Formula; System; Functional; Remark; Result
niobium–cadmium neutral-atom pair in isolation; lowest-energy state found, with respect to the isolated atoms; scalar-relativistic Hartree-Fock; not checked against measurements; "pair potential V(r) at r = 1.3 Å 65.29 eV; pair potential V(r) at r = 1.4 Å 45.26 eV; pair potential V(r) at r = 1.5 Å 31.69 eV; pair potential V(r) at r = 1.6 Å 22.37 eV; pair potential V(r) at r = 1.8 Å 11.40 eV; pair potential V(r) at r = 2 Å 5.918 eV"
vanadium–rubidium neutral-atom pair in isolation; lowest-energy state found, with respect to the isolated atoms; scalar-relativistic LDA; not checked against measurements; "pair potential V(r) at r = 0.6 Å 825.7 eV; pair potential V(r) at r = 0.7 Å 501.3 eV; pair potential V(r) at r = 0.8 Å 309.9 eV; pair potential V(r) at r = 0.9 Å 192.5 eV; pair potential V(r) at r = 1 Å 123.4 eV; pair potential V(r) at r = 1.1 Å 80.18 eV"
oxygen–vanadium neutral-atom pair in isolation; lowest-energy state found, with respect to the isolated atoms; scalar-relativistic r2SCAN; "not checked against measurements; r2SCAN's free V atom has a configuration that isn't the lowest in CCSD(T)"; "pair potential V(r) at r = 0.7 Å 117.7 eV; pair potential V(r) at r = 0.8 Å 62.99 eV; pair potential V(r) at r = 0.9 Å 33.68 eV; pair potential V(r) at r = 1 Å 16.93 eV; pair potential V(r) at r = 1.1 Å 6.686 eV; pair potential V(r) at r = 1.2 Å 0.289 eV"
an isolated pair of neutral Na and Sr atoms; lowest electronic state found, relative to the separate atoms; scalar-relativistic Hartree-Fock; not checked against measurements; "pair potential V(r) at r = 0.5 Å 887.5 eV; pair potential V(r) at r = 0.6 Å 515.2 eV; pair potential V(r) at r = 0.7 Å 302.7 eV; pair potential V(r) at r = 0.8 Å 187.7 eV; pair potential V(r) at r = 0.9 Å 123.7 eV; pair potential V(r) at r = 1 Å 85.79 eV"
zirconium–rhenium neutral-atom pair in isolation; lowest-energy state found, with respect to the isolated atoms; scalar-relativistic Hartree-Fock; not checked against measurements; "pair potential V(r) at r = 0.8 Å 619.7 eV; pair potential V(r) at r = 0.9 Å 372.4 eV; pair potential V(r) at r = 1 Å 225.5 eV"
chromium–iron neutral-atom pair in isolation; lowest-energy state found, with respect to the isolated atoms; scalar-relativistic CCSD(T); not checked against measurements; "pair potential V(r) at r = 0.25 Å 6947.7 eV; pair potential V(r) at r = 0.3 Å 4445.1 eV; pair potential V(r) at r = 0.35 Å 2999.8 eV; pair potential V(r) at r = 0.4 Å 2121.4 eV; pair potential V(r) at r = 0.45 Å 1537.8 eV; pair potential V(r) at r = 0.5 Å 1075.0 eV"
an isolated pair of neutral N and Ag atoms; lowest electronic state found, relative to the separate atoms; scalar-relativistic LDA; not checked against measurements; "pair potential V(r) at r = 0.15 Å 10770.1 eV; pair potential V(r) at r = 0.2 Å 6297.8 eV; pair potential V(r) at r = 0.25 Å 3929.5 eV; pair potential V(r) at r = 0.3 Å 2563.9 eV; pair potential V(r) at r = 0.35 Å 1748.8 eV; pair potential V(r) at r = 0.4 Å 1242.9 eV"
gallium–gold neutral-atom pair in isolation; lowest-energy state found, with respect to the isolated atoms; scalar-relativistic LDA; not checked against measurements; "pair potential V(r) at r = 0.8 Å 501.4 eV; pair potential V(r) at r = 0.9 Å 307.4 eV; pair potential V(r) at r = 1 Å 192.5 eV; pair potential V(r) at r = 1.1 Å 121.1 eV; pair potential V(r) at r = 1.2 Å 75.22 eV; pair potential V(r) at r = 1.3 Å 45.96 eV"
an isolated pair of neutral Cd and Ir atoms; lowest electronic state found, relative to the separate atoms; scalar-relativistic LDA; "not checked against measurements; lacks spin-orbit coupling, which matters here"; "pair potential V(r) at r = 1.1 Å 177.2 eV; pair potential V(r) at r = 1.2 Å 113.7 eV; pair potential V(r) at r = 1.3 Å 72.94 eV; pair potential V(r) at r = 1.4 Å 46.62 eV; pair potential V(r) at r = 1.5 Å 29.57 eV; pair potential V(r) at r = 1.6 Å 18.46 eV"
sodium–tellurium neutral-atom pair in isolation; lowest-energy state found, with respect to the isolated atoms; scalar-relativistic r2SCAN; not checked against measurements; "pair potential V(r) at r = 2.2 Å -0.712 eV; pair potential V(r) at r = 2.4 Å -1.678 eV"
an isolated pair of neutral B and Ag atoms; lowest electronic state found, relative to the separate atoms; scalar-relativistic PBE0; not checked against measurements; "pair potential V(r) at r = 0.4 Å 922.5 eV; pair potential V(r) at r = 0.45 Å 672.6 eV; pair potential V(r) at r = 0.5 Å 504.0 eV; pair potential V(r) at r = 0.6 Å 295.5 eV; pair potential V(r) at r = 0.7 Å 170.4 eV; pair potential V(r) at r = 0.8 Å 98.11 eV"
hydrogen–osmium neutral-atom pair in isolation; lowest-energy state found, with respect to the isolated atoms; scalar-relativistic MP2; "not checked against measurements; lacks spin-orbit coupling, which matters here"; "pair potential V(r) at r = 1 Å 5.905 eV; pair potential V(r) at r = 1.1 Å 2.022 eV; pair potential V(r) at r = 1.2 Å -0.306 eV; pair potential V(r) at r = 1.3 Å -1.630 eV"
an isolated pair of neutral Sb and I atoms; lowest electronic state found, relative to the separate atoms; scalar-relativistic r2SCAN; not checked against measurements; "pair potential V(r) at r = 0.8 Å 777.7 eV; pair potential V(r) at r = 0.9 Å 496.0 eV; pair potential V(r) at r = 1 Å 317.1 eV; pair potential V(r) at r = 1.1 Å 206.3 eV; pair potential V(r) at r = 1.2 Å 137.3 eV; pair potential V(r) at r = 1.3 Å 93.12 eV"
nitrogen–calcium neutral-atom pair in isolation; lowest-energy state found, with respect to the isolated atoms; scalar-relativistic CCSD(T); not checked against measurements; "pair potential V(r) at r = 1.6 Å 0.473 eV; pair potential V(r) at r = 1.8 Å -0.489 eV"
nickel–zinc neutral-atom pair in isolation; lowest-energy state found, with respect to the isolated atoms; scalar-relativistic MP2; "not checked against measurements; far from CCSD(T), as second order isn't enough"; "pair potential V(r) at r = 1.4 Å 11.35 eV; pair potential V(r) at r = 1.5 Å 6.119 eV; pair potential V(r) at r = 1.6 Å 2.851 eV; pair potential V(r) at r = 1.8 Å -0.369 eV; pair potential V(r) at r = 2 Å -1.365 eV"
antimony–tantalum neutral-atom pair in isolation; lowest-energy state found, with respect to the isolated atoms; scalar-relativistic ωB97M-V; not checked against measurements; "pair potential V(r) at r = 0.4 Å 8181.1 eV; pair potential V(r) at r = 0.45 Å 5637.4 eV; pair potential V(r) at r = 0.5 Å 4006.9 eV; pair potential V(r) at r = 0.6 Å 2179.2 eV; pair potential V(r) at r = 0.7 Å 1246.8 eV; pair potential V(r) at r = 0.8 Å 733.9 eV"
helium–lead neutral-atom pair in isolation; lowest-energy state found, with respect to the isolated atoms; scalar-relativistic CCSD(T); "not checked against measurements; lacks spin-orbit coupling, which matters here"; "pair potential V(r) at r = 1.2 Å 12.16 eV; pair potential V(r) at r = 1.3 Å 8.105 eV; pair potential V(r) at r = 1.4 Å 5.438 eV; pair potential V(r) at r = 1.5 Å 3.668 eV; pair potential V(r) at r = 1.6 Å 2.482 eV; pair potential V(r) at r = 1.8 Å 1.135 eV"
beryllium–tantalum neutral-atom pair in isolation; lowest-energy state found, with respect to the isolated atoms; scalar-relativistic CCSD(T); "not checked against measurements; lacks spin-orbit coupling, which matters here"; pair potential V(r) at r = 2.2 Å -0.393 eV
manganese–tantalum neutral-atom pair in isolation; lowest-energy state found, with respect to the isolated atoms; scalar-relativistic LDA; "not checked against measurements; lacks spin-orbit coupling, which matters here"; "pair potential V(r) at r = 1 Å 114.2 eV; pair potential V(r) at r = 1.1 Å 63.68 eV; pair potential V(r) at r = 1.2 Å 33.68 eV; pair potential V(r) at r = 1.3 Å 15.83 eV; pair potential V(r) at r = 1.4 Å 5.457 eV; pair potential V(r) at r = 1.5 Å -0.313 eV"
thallium–bismuth neutral-atom pair in isolation; lowest-energy state found, with respect to the isolated atoms; scalar-relativistic CCSD(T); not checked against measurements; "pair potential V(r) at r = 1 Å 445.6 eV; pair potential V(r) at r = 1.1 Å 284.9 eV"
technetium–hafnium neutral-atom pair in isolation; lowest-energy state found, with respect to the isolated atoms; scalar-relativistic Hartree-Fock; not checked against measurements; "pair potential V(r) at r = 0.8 Å 605.0 eV; pair potential V(r) at r = 0.9 Å 357.3 eV; pair potential V(r) at r = 1 Å 213.5 eV"
an isolated pair of neutral V and Xe atoms; lowest electronic state found, relative to the separate atoms; scalar-relativistic LDA; not checked against measurements; "pair potential V(r) at r = 1.3 Å 53.15 eV; pair potential V(r) at r = 1.4 Å 36.33 eV; pair potential V(r) at r = 1.5 Å 24.71 eV; pair potential V(r) at r = 1.6 Å 16.67 eV; pair potential V(r) at r = 1.8 Å 7.259 eV; pair potential V(r) at r = 2 Å 2.826 eV"
silicon–rhenium neutral-atom pair in isolation; lowest-energy state found, with respect to the isolated atoms; scalar-relativistic MP2; not checked against measurements; "pair potential V(r) at r = 0.25 Å 9806.5 eV; pair potential V(r) at r = 0.3 Å 6246.4 eV; pair potential V(r) at r = 0.6 Å 817.9 eV; pair potential V(r) at r = 0.7 Å 482.6 eV; pair potential V(r) at r = 0.8 Å 298.5 eV"
carbon–bromine neutral-atom pair in isolation; lowest-energy state found, with respect to the isolated atoms; scalar-relativistic MP2; not checked against measurements; "pair potential V(r) at r = 0.4 Å 875.5 eV; pair potential V(r) at r = 0.45 Å 629.3 eV; pair potential V(r) at r = 0.5 Å 463.4 eV; pair potential V(r) at r = 0.6 Å 268.1 eV; pair potential V(r) at r = 0.7 Å 165.4 eV; pair potential V(r) at r = 0.8 Å 103.4 eV"